Compound  Method  Remark  Energy of adsorption from the free atom (negative for stable adsorption) [eV]
a single Pd adatom on W(100)  r2SCAN+rVV10  this method missed its lab check on metal adatoms; the program warned about an electronic state; the slab's magnetism may be an artefact  -5.290
single Mo adatom on monolayer h-BN under 3% of biaxial tension  GGA-PBEsol  the same calculation in r2SCAN+rVV10 missed its lab check on metal adatoms; a closer site of lower spin may have been missed  -0.204
isolated Mn adatom on monolayer WSe2 under 3% biaxial tensile strain  GGA-PBEsol  the same calculation in r2SCAN+rVV10 missed its lab check on metal adatoms; a closer site of lower spin may have been missed  -0.880
isolated Bi adatom on Ru(10-10)  r2SCAN+rVV10  this method missed its lab check on metal adatoms; the slab's magnetism may be an artefact  -4.842
isolated Ag adatom on Cu(110)  r2SCAN+rVV10  this method missed its lab check on metal adatoms  -3.085
a single W adatom on Mo(110) with Ge in a quarter of its top layer  GGA-PBEsol  the same calculation in r2SCAN+rVV10 missed its lab check on metal adatoms; the added element's arrangement is assumed  -6.492
a single Al adatom on graphene under 3% of biaxial tension  r2SCAN+rVV10  this method missed its lab check on metal adatoms  -1.260
isolated Pt_ad on Au(111) (biaxial tension, ε = 1.5%)  GGA-PBEsol  the same calculation in r2SCAN+rVV10 missed its lab check on metal adatoms  -4.531
isolated Nb adatom on Pt(100)  RPBE  the same calculation in r2SCAN+rVV10 missed its lab check on metal adatoms; the adatom is metastable, as it's lower once it enters or rearranges the surface  -7.678
isolated Nb adatom on Rh(110)  GGA-PBEsol  the same calculation in r2SCAN+rVV10 missed its lab check on metal adatoms; the adatom is metastable, as it's lower once it enters or rearranges the surface  -8.324
single Mn adatom on monolayer MoSe2  rev-vdW-DF2  the same calculation in r2SCAN+rVV10 missed its lab check on metal adatoms; a closer site of lower spin may have been missed  -0.731
single Si adatom on monolayer MoTe2  HSE06+D3(BJ)//r2SCAN+rVV10  not checked against measurements; functionals disagree on its spin  -1.599
a single Co adatom on Al(111) with Cu in a quarter of its top layer  GGA-PBEsol  the same calculation in r2SCAN+rVV10 missed its lab check on metal adatoms; the adatom is metastable, as it's lower once it enters or rearranges the surface; functionals disagree on its spin; the added element's arrangement is assumed  -4.178